- Ga3AlB2N6 in Cm: PET-MAD-S 1.6+D3(BJ) (machine-learned potential) volume 12.8 Å³/atom